DFT results

FeB-type HfB (space group Pnma) / r2SCAN / F_vib(50 K) 62 meV/atom / F_vib(100 K) 60 meV/atom / F_vib(200 K) 49 meV/atom / F_vib(298 K) 31 meV/atom / F_vib(600 K) -63 meV/atom / F_vib(1000 K) -243 meV/atom